Simulation summary

Formula & Space group & experiment & Method & Heat of formation [eV per atom] \\
\hline
Sc2Mo & P4/nmm & - & r²SCAN & 0.04 \\
V2Te3 & R-3c & - & r2SCAN+rVV10 & -0.55 \\
Mn2VAl & Fm-3m & - & r²SCAN & -0.36 \\
CoPZr & Pnma & - & r²SCAN & -1.14 \\
O₅Sb₂Zn & Pbca & - & r²SCAN & -1.49 \\
Ti4Ni2O & Fd-3m & - & r²SCAN & -1.15 \\
α-Ga₂O₃ & R3̄c & Ga2O3 (C2/m): formation enthalpy = -261 kcal/mol, or -2.26 eV/atom (298 K) & HSE06 & -1.93 \\
FeRh₇ & Fm3̄m & - & r²SCAN & -0.07 \\
Ge₃LaRu & I4mm & - & r²SCAN & -0.66 \\
MnO₃Zn & R3̄ & - & r2SCAN+U & -1.82 \\
Ba4Nb2O9 & P321 & - & r²SCAN & -3.17 \\
cubic OSZr & - & - & r²SCAN & -2.80 \\
GeO₆V₂ & P4₂/mnm & - & r2SCAN+U & -2.28 \\
Al₄Ni₂ZnZr & I4/mmm & - & r²SCAN & -0.57 \\
Ge₇Pd₁₂Y₂ & P3̄ & - & r²SCAN & -0.69 \\
Cs2Ca2TeO6 & C2/m & - & r²SCAN & -2.15 \\
HLiO₅PSn & P1̄ & - & r²SCAN & -1.98 \\
NiPdSi₂ & Pmc2₁ & - & r²SCAN & -0.47 \\
Th4BS3 & Cmmm & - & r²SCAN & -1.66 \\
GaSnSr & P6₃/mmc & - & r²SCAN & -0.64 \\
Ba2Te3 & P-1 & - & r2SCAN+rVV10 & -1.63 \\
Hf3Zr2Ni2 & C2/m & - & r²SCAN & -0.27 \\
Al₁₂Fe₇ & P1̄ & - & r²SCAN & -0.23 \\
Hf₄O & Cmce & - & r²SCAN & -1.18 \\